- low-density amorphous InGaZnO4 (4.75 g/cm³), O atom (bonded to 1 Ga and 2 Zn; 2.66 Å from the defect) at an O vacancy (charge +2; the missing O was bonded to 1 In and 3 Zn; nearest metals In at 2.0 Å, Zn at 2.0 Å, Zn at 2.3 Å, Zn at 3.1 Å and Zn at 3.2 Å): LAK on r2SCAN geometries (remark: such values missed their lab check; a learned potential made the glass) C_Q (e²qQ/h) of ¹⁷O 5.36 MHz